Simulation summary

## hydroxyl-terminated monoclinic HfO$_2$ ($\bar{1}$11) (terminal OH: 2.3 nm⁻², bridging OH: 2.3 nm⁻², H$_2$O: 2.3 nm⁻²), surface Hf atom (bonded to 7 O, and to F of the adsorbate; 2.4 Å below the adsorbate-free surface's top heavy atom) beside reacted F2 (split into 2 × F (on Hf)), surface concentration Γ = 0.76 nm⁻²
r2SCAN ΔSCF on r2SCAN+rVV10 geometries results
remark: its lab check passed, but had no case like this; other products may be lower; less sure for a transition metal in a compound
Hf 4f7/2 binding energy shift relative to the substrate peak: 0.29 eV
Hf 4f7/2 XPS shift due to initial-state effects, measured from the substrate's own peak: 0.18 eV
relaxation contribution to the Hf 4f7/2 chemical shift with respect to the substrate peak: 0.11 eV